DFT results

Task: estimate the r²SCAN+rVV10 result for Ge2SbTe4 (C2/m, monoclinic).
Answer: E_f -0.01 eV per atom

Q: What does HSE06 hybrid DFT give for CaDy2S4 (calcium dysprosium sulfide) (I-42d, tetragonal)?
A: The E_f is -2.29 eV per atom.

Task: estimate the HSE06 hybrid DFT result for Cd2GeS4 (I-42m, tetragonal).
Answer: E_f -0.62 eV per atom

Task: estimate the r²SCAN+rVV10 result for Tl2Ag2GeTe4 (Fmm2, orthorhombic).
Answer: E_f -0.19 eV per atom

Task: estimate the r2SCAN meta-GGA result for tetragonal yttrium digermanate.
Answer: E_f -2.83 eV per atom

Task: estimate the r²SCAN+U result for Ca4MnO5 (calcium manganese oxide) (I4/m, tetragonal).
Answer: E_f -3.01 eV per atom

Task: estimate the r2SCAN meta-GGA result for TiW3P4 (titanium tungsten phosphide) (P-6m2, hexagonal).
Answer: E_f -0.67 eV per atom

Task: estimate the B3LYP result for Cd3ZnTe4 (cadmium zinc telluride) (I-42m, tetragonal).
Answer: E_f -0.66 eV per atom

Q: What does r2SCAN meta-GGA give for intermetallic LaNi2Al3 (Cmcm, orthorhombic)?
A: The E_f is -0.65 eV per atom.

Task: estimate the r2SCAN meta-GGA result for W2CoB2 (tungsten cobalt boride) (Immm, orthorhombic).
Answer: E_f -0.42 eV per atom

Task: estimate the r²SCANh result for K2SrTi10O22 (potassium strontium titanium oxide) (Cm, monoclinic).
Answer: E_f -3.29 eV per atom

Task: estimate the r2SCAN meta-GGA result for intermetallic La2YIr (Pnma, orthorhombic).
Answer: E_f -0.54 eV per atom

Task: estimate the r²SCAN+rVV10 result for NdW6Se8 (R-3).
Answer: E_f -0.61 eV per atom

Task: estimate the r²SCAN+rVV10 result for RbCuBr2 (rubidium copper bromide) (C2/c, monoclinic).
Answer: E_f -1.16 eV per atom

When ZnTe (F-43m) is measured, the formation enthalpy is -120 kJ/mol (zincblende (B3), 298 K).
Task: estimate the r2SCAN meta-GGA result for ZnTe (F-43m).
Answer: E_f -0.57 eV per atom

Q: What does r2SCAN meta-GGA give for Ga2Sn2S5 (gallium tin sulfide) (Pna2_1, orthorhombic)?
A: The E_f is -0.69 eV per atom.